With PBEsol, we obtain for C at the asymmetric 35.4° grain boundary (1 -4 1)/(-11 -4 5) (Σ27) in fcc Cu (lowest arrangement found, 2.46 solute atoms per nm²) (remark: not checked against measurements; the solute changed the boundary's structure) a mean segregation energy per solute atom from the most favorable site in bulk Cu, negative if bound of -1.23 eV.